First-principles data

1. GdZnPb (P63/mmc): DFT (PBE) magnetic moment 2.40 μB/atom
2. Ni3Ag4 (I4/mmm): DFT (PBEsol) (remark: doubtful) magnetic moment 0.14 μB/atom
3. Li-Cr-Zn compound Li3Cr2Zn3 (P4mm), (001) biaxial strain, ε = +1.5%: DFT-LDA magnetic moment 0.95 μB/atom
4. H2NiO2 (C2/m): PBE0 magnetic moment 0.00 μB/atom